* Mg3Ni2In2 in R-3m: PET-OMat-S (machine-learned potential) bulk modulus K 66 GPa
* Hf₄N₅ (hafnium nitride) in No. 87, B(N) (4-fold site), 1 in 20: vdW-DF near-Fermi-level density of states (DOS, window half-width ≈ 0.4 eV) 0.193 states/eV per atom
* Ga₃NPSb(010) surface in No. 8, 7.5 Å film: r²SCAN surface energy 0.48 J/m^2
* VIrO₅ (vanadium iridium oxide) in No. 15, Va(Ir)×, 28-atom cell: GGA-PBEsol near-Fermi-level density of states (DOS, window half-width ≈ 0.4 eV) 0.422 states/eV per atom, spin polarization around the Fermi energy -0.55 %, net spin magnetization integrated over the cell 0.594 μB, maximum site-projected spin moment 0.252 μB